Calculated properties

With HSE06 hybrid DFT, we obtain for tetragonal InRh4TiMg2 (space group #123) (remark: doubtful: it includes the strain energy of another functional's geometry) a ΔE_f of -0.88 eV per atom.
Calculations on orthorhombic Pd2LaSbAs (space group #63) (with the lattice vectors of LaMn2SbAs) with DFT (PBEsol) yield a lowest zone-centre optic mode frequency (negative when imaginary) of -42.78 cm⁻¹.